Simulation summary

compound, symmetry, case, method, remark, work function [eV]
tantalum vanadium nitride TaVN, "P3m1, No. 156", "(112̄0)-oriented surface, 6.0 Å thick layer", optPBE-vdW, -, 3.94
MgPt2Zn2Ga2, R-3m, "(11-20) surface, 10.8 Å film", r2SCAN meta-GGA, -, 4.57
Pt₁₀GeSi₄(110) surface, "C2/m, No. 12", 10.7 Å thick layer, r2SCAN+SOC, -, 5.06
MnCu₂Ga intermetallic, "Fm3̄m, No. 225", "(110)-oriented surface, 8.3 Å thick layer", BEEF-vdW, -, 4.65
YSc₄Ir₅ intermetallic, "P4/mmm, No. 123", "(101)-oriented surface, 9.5 Å thick layer", DFT (PBEsol), -, 3.48
Ta₃Mo intermetallic, "P2₁/m, No. 11", "(010)-oriented surface, 9.2 Å thick layer", BEEF-vdW, -, 4.88
ZrIrPdAl intermetallic, "F4̄3m, No. 216", "(110)-oriented surface, 6.7 Å thick layer", r2SCAN+rVV10, -, 4.22
Sc₃PdAg₂ intermetallic, "P4/mmm, No. 123", "(101)-oriented surface, 9.5 Å thick layer", DFT (PBEsol), -, 3.52
Sr₂MgIn₂ intermetallic, "P4/mbm, No. 127", "(100)-oriented surface, 11.9 Å thick layer", DFT (PBEsol), -, 2.70
Sc₆Te₂Se(010) surface, "C2/m, No. 12", 7.6 Å thick layer, SCAN+rVV10, -, 3.16
MnPt₆Zn₅ intermetallic, "Cmmm, No. 65", "(010)-oriented surface, 12.0 Å thick layer", r2SCAN meta-GGA, not the ground state, 4.71
PdFeOTe(100) surface, "P4/nmm, No. 129", 7.7 Å thick layer, DFT (PBEsol), -, 4.63
Rh₂Sn intermetallic, "Pnma, No. 62", "(110)-oriented surface, 5.0 Å thick layer", HSE12, -, 4.41
hafnium ruthenium platinum silicide HfRuPtSi₂, "I4̄m2, No. 119", "(100)-oriented surface, 3.9 Å thick layer", r2SCAN meta-GGA, -, 4.62
Ti₄MnCo₅ intermetallic, "P4/mmm, No. 123", "(110)-oriented surface, 6.2 Å thick layer", r2SCAN meta-GGA, doubtful, 4.41
Mg4Ag5Zn, P4/mmm, "(110) surface, 4.6 Å film", HSE06 hybrid DFT, -, 3.86
YbNi4As2, P42/mnm, "(001) surface, 9.2 Å film", r2SCAN meta-GGA, -, 4.18
Ti₄C₂AsP(112̄0) surface, "P6̄m2, No. 187", 7.8 Å thick layer, r2SCAN+SOC, -, 4.23
strontium hafnium antimonide SrHfSb₂, "R3̄m, No. 166", "(112̄0)-oriented surface, 6.3 Å thick layer", r2SCAN meta-GGA, -, 3.67
Ir₄Cu intermetallic, "I4/m, No. 87", "(101)-oriented surface, 9.6 Å thick layer", SCAN+rVV10, -, 5.04
Pd₃Ag₄ intermetallic, "Immm, No. 71", "(100)-oriented surface, 4.2 Å thick layer", r2SCAN meta-GGA, -, 4.38
Hf5CN4, C2/m, "(110) surface, 12.1 Å film", DFT (PBEsol), -, 3.57
Hf₃RhCo₂ intermetallic, "Cmmm, No. 65", "(100)-oriented surface, 4.5 Å thick layer", r2SCAN meta-GGA, -, 3.85
Pt₅In intermetallic, "Cmmm, No. 65", "(010)-oriented surface, 6.0 Å thick layer", r2SCAN+D3(BJ)+SOC, -, 5.50